| crystal | case | theory | nearest-neighbour O–Se distance, charge state 0 [Å] | nearest-neighbour O–Zn distance, charge state -2 [Å] |
|---|---|---|---|---|
| ZnSe (zinc selenide) | O interstitial defect | DFT-HSE06 | 1.75 | 2.00 |